Computed values

1. As2OS2 in P1, freestanding sheet, 1 layer thick: HSE06+D3 (remark: doubtful) directionally averaged hole effective mass (harmonic mean) 2.470 mₑ